Calculated properties

PBEsol gives BaCu$_2$VS$_4$ (I222, orthorhombic) a volume of 21.3 Å³/atom.